Simulation summary

neutral Mn atom interacting with a neutral I atom in vacuum, positive sign corresponds to δ+ on I, lowest electronic state obtained by scalar-relativistic r2SCAN => electric dipole moment μ(r = 0.7 Å) -1.29 D, electric dipole moment μ(r = 0.8 Å) -3.37 D, electric dipole moment μ(r = 0.9 Å) -1.45 D, electric dipole moment μ(r = 1 Å) -0.20 D, electric dipole moment μ(r = 1.1 Å) -0.08 D, electric dipole moment μ(r = 1.2 Å) 0.42 D
gaseous PCl2(NEtMe), name: dichloro(ethylmethylamino)phosphine by ωB97M-V without VV10//ωB97X-D3(BJ) => molecular dipole moment 3.35 D
gaseous GeH3(OiPr), name: isopropoxygermane by ωB97M-V without VV10//ωB97X-D3(BJ) => molecular dipole moment 1.14 D
gaseous Zn(NiPr2)2 by PBE0-D3(BJ) => dipole moment μ 0.00 D, highest occupied molecular orbital eigenvalue, ε_HOMO -5.57 eV, theoretical HOMO-LUMO separation 5.34 eV, zero-point vibrational correction 1017.9 kJ mol⁻¹, S° at T = 298 K 616 J/(mol K), strongest IR band position (harmonic) 3124 cm^-1